Simulation summary

[r²SCAN] Ba3Sr2Al5Sn [P-6m2]: bare intraband plasma frequency ħω_p = 2.17 eV, smallest principal Drude plasma energy ħω_p = 1.88 eV, energy of the lowest plasmon mode = 10.36 eV, solar absorptance at zero transmittance = 48 %, daylight transmission at 10 nm thickness = 28 %, width of the energy range where the principal components of Re ε differ in sign = 0.00 eV